Simulation summary

| Formula | Case | Functional | Remark | Classical hole-capture energy barrier from the crossing of the configuration-coordinate curves, initial charge +1 [eV] | Activation barrier for capture of a hole at charge +1, Marcus model [eV] |
|---|---|---|---|---|---|
| baddeleyite-type hafnium dioxide | complex of a N atom occupying an O lattice site and an interstitial H atom, O site with Hf coordination number 3 and average bond distance 2.08 Å, supercell moment 0 μB for charge +2, 1 μB for charge +1 | DD-r²SCAN | a lower electronic state was found; one charge is never the lowest (negative U); the carrier changes its orbital on the way; one vibration describes it poorly; the host also self-traps holes; such barriers missed their lab check, and real ones can be far lower | 0.20 | 0.11 |